crystal & symmetry & functional & remark & result \\
\hline
Cu$_2$SbTi & P4/mmm, tetragonal & r²SCAN & - & nearest-neighbour Cu–Cu distance 2.76 angstrom; d$_{NN}$(Ti–Sb) 2.76 angstrom \\
Ba$_2$GaPd$_4$Sb$_3$ & P$\bar{4}$m2, tetragonal & r²SCAN & - & bandwidth of hyperbolic dispersion 0.00 eV; absorptive part ε$_2$ of the interband dielectric function averaged from 800 to 2500 nm 29 \\
tetraphosphorus trisulfide diiodide & P$\bar{1}$, triclinic & r2SCAN+rVV10 & - & electron effective mass along a direction 34° from [1$\bar{1}$0] 2.4 m0; electron effective mass along a direction 27° from [110] 5.6 m0; electron effective mass along a direction 18° from [01$\bar{1}$] 9.1 m0 \\
MnCo & Cmmm & r²SCAN & - & elastic constant C$_{44}$ 35.1 GPa; elastic constant C$_{55}$ 144 GPa; elastic constant C$_{66}$ 133 GPa \\
Cu$_4$GeLaP$_2$ & P4/nmm, tetragonal & r²SCAN & - & absorptive part ε$_2$ of the interband dielectric function averaged from 800 to 2500 nm 21 \\
La2CoAgIn & P4/mmm & r²SCAN & - & bare Drude plasma energy 3.50 eV; minimum unscreened plasma energy over polarizations 2.88 eV; position of the lowest plasmon resonance 11.00 eV; localized surface plasmon resonance quality factor −ε$_1$/ε$_2$ at 633 nm 0.33; solar absorptance α$_s$ (opaque) 41 %; daylight transmission at 10 nm thickness 36 % \\
C$_{18}$H$_{20}$N$_8$O$_2$Pd & P$\bar{1}$, triclinic & r2SCAN+rVV10 shifted to the HSE06 gap & - & refractive index at 589 nm for light polarized at 28° to a 1.63; refractive index at 589 nm in a direction 4° from the b axis 1.81; n(589 nm) at 30° from c 1.90 \\
sodium tellurate(IV) & P2$_1$/c, monoclinic & HSE06 & - & theoretical band-gap energy 4.42 eV \\
InPt$_6$Sc$_{12}$ & Im$\bar{3}$, cubic & r²SCAN & - & magnetization M 0.07 μB/atom \\
PdSiSrZn$_2$ & Imm2, orthorhombic & r²SCAN & - & CIELAB lightness 82; a* value -2; b* value 3; chroma C* 3 \\
S$_3$TeZr$_2$ & C2/m, monoclinic & r2SCAN+rVV10 & - & formation energy per atom -1.60 eV atom⁻¹ \\
As$_3$GeSe$_4$Y$_8$ & R$\bar{3}$m, rhombohedral & r²SCAN & - & Ge-site V$_{zz}$ 0.69 ×10²¹ V/m²; Ge-site field-gradient asymmetry parameter 0.00; magnitude of e²qQ/h at the Ge site 3.25 MHz; highest Ge NQR frequency 0.542 MHz; As-site V$_{zz}$ 1.34 ×10²¹ V/m²; As-site field-gradient asymmetry parameter 0.58 \\
NbWPt14 & P4/mmm & r²SCAN & - & R at λ = 450 nm 66 %; R at λ = 550 nm 68 %; R at λ = 633 nm 72 %; R at λ = 650 nm 72 % \\
BiC$_2$SbTi$_4$ & P$\bar{6}$m2, hexagonal & r²SCAN & - & plasma energy ħω_p 4.82 eV; r.m.s. Fermi speed 4.58 ×10⁵ m/s; product of resistivity and mean free path 10.4 ×10⁻¹⁶ Ω m²; min. plasma freq. 2.57 eV; maximum plasma frequency 5.61 eV; figure of merit ρλ along the optimal transport axis 7.62 ×10⁻¹⁶ Ω m² \\
AgScTi & Cmcm, orthorhombic & r²SCAN & - & bandwidth of hyperbolic dispersion 0.00 eV; absorptive part ε$_2$ of the interband dielectric function averaged from 800 to 2500 nm 39 \\
AgAl$_3$Zr$_{12}$ & P4/mmm, tetragonal & r²SCAN & - & DOS(E$_F$) 0.91 per eV per atom \\
Fe$_2$MoV$_3$ & P4/mmm, tetragonal & r²SCAN & - & interband imaginary permittivity ε″ at 0.5 eV 53; interband imaginary permittivity ε″ at 0.75 eV 39; interband imaginary permittivity ε″ at 1 eV 39; interband imaginary permittivity ε″ at 1.25 eV 33; interband imaginary permittivity ε″ at 1.5 eV 27; interband imaginary permittivity ε″ at 2 eV 28 \\
BaTeS3 & Pna21 & r2SCAN+rVV10 & - & shear elastic modulus 14.7 GPa; tensile modulus 37.8 GPa; Poisson ratio 0.29; D$_{calc}$ 4.21 g/cm³; bulk modulus (K) 29.0 GPa; universal anisotropy index (5G_V/G$_R$ + K$_V$/K$_R$ − 6) 0.92 \\
ScAmO3 & Pnma & r²SCAN & - & electron DOS mass m$_{de}$ 11 m0; conduction band effective density of states N$_c$ at 300 K 9.1e+20 cm⁻³; energy distance to the next-lowest conduction band with the same spin orientation 0.00 eV; E$_{CBM}$(opposite spin) − E$_{CBM}$ 2.17 eV; hole eff. mass 3.8 m0; hole density-of-states effective mass 2.2 m0 \\
FeNa$_2$O$_4$Tl & P2/m, monoclinic & r2SCAN+U shifted to the HSE06 gap & - & refractive index extrapolated to infinite wavelength 2.07; ε$_∞$ 4.28; n at 589 nm 2.16; long-wavelength Δn 0.202; birefringence at 589 nm 0.243; threshold energy for direct absorption of 1 per micrometer 3.34 eV \\
AgCuSr & I$\bar{4}$m2, tetragonal & r²SCAN & - & R at λ = 450 nm 58 %; R at λ = 550 nm 64 %; R at λ = 633 nm 64 %; R at λ = 650 nm 64 % \\
AgGaZr & P$\bar{6}$2m, hexagonal & r²SCAN & metallic, and in good metals electrons carry most of the heat & ratio of bulk to shear moduli (K/G) 1.97; longitudinal speed of sound 5.04 km/s; shear wave velocity 2.77 km/s; average sound velocity 3.09 km/s; Debye temperature T$_D$ 349 K; amorphous limit of the lattice thermal conductivity 0.85 W/(m K) \\
BiIn$_{12}$Sn$_3$ & P4/mmm, tetragonal & r²SCAN & - & PDOS(E$_F$) of indium 5s orbitals per eV per atom of In 0.13; PDOS(E$_F$) of indium 5p orbitals per eV per atom of In 0.28; PDOS(E$_F$) of tin 5s orbitals per eV per atom of Sn 0.077; PDOS(E$_F$) of tin 5p orbitals per eV per atom of Sn 0.44; PDOS(E$_F$) of bismuth 6s orbitals per eV per atom of Bi 0.047; PDOS(E$_F$) of bismuth 6p orbitals per eV per atom of Bi 0.55 \\
CrOPSi & P4/nmm, tetragonal & r²SCAN & - & average QTAIM atomic volume of Cr 12.1 Å³; average QTAIM atomic volume of Si 13.8 Å³; average QTAIM atomic volume of P 25.0 Å³; average QTAIM atomic volume of O 14.2 Å³ \\
hafnium(IV) oxide & P2$_1$2$_1$2, orthorhombic & r²SCAN & - & energy separation between the two highest valence bands 0.01 eV \\
Fe$_4$LaSn$_6$ & I$\bar{4}$2m, tetragonal & r²SCAN & - & bulk modulus B$_0$ 76 GPa \\
BaCaCo$_2$F$_8$ & P$\bar{1}$, triclinic & HSE06 & - & theoretical band-gap energy 5.43 eV \\
Au$_2$CoZn$_8$ & Immm, orthorhombic & r²SCAN & - & density of states at the Fermi energy including spin-orbit interaction 0.26 per eV per atom \\
Li2Ni3GaO8 & C2/m & r2SCAN+U & - & 3d orbital population per Ni atom (occupied states) 8.0; centre of gravity of the occupied Ni 3d states with respect to the top of the valence band -4.23 eV; 4s orbital population per Ga atom (occupied states) 0.5; centre of gravity of the occupied Ga 4s states with respect to the top of the valence band -6.15 eV; 4p orbital population per Ga atom (occupied states) 0.7; centre of gravity of the occupied Ga 4p states with respect to the top of the valence band -4.83 eV \\
Cu3PdO6 & P2/m & r²SCAN & elastically unstable & D$_{calc}$ 6.48 g/cm³ \\
C$_{14}$H$_{10}$CoN$_6$O$_4$ & Cc, monoclinic & r2SCAN+rVV10 & - & slope of E$_g$ versus pressure -34.9 meV/GPa; theoretical derivative of the band gap with respect to ln V 0.70 eV; theoretical dE_g^dir/d ln V 0.62 eV; d ln μ/d ln V of the magnetic moment μ -0.01; bulk modulus (K) 20.2 GPa \\
Bi$_2$Mg$_2$Ra & P$\bar{3}$m1, trigonal & r2SCAN+rVV10 & - & V/N 35.1 Å^3/atom \\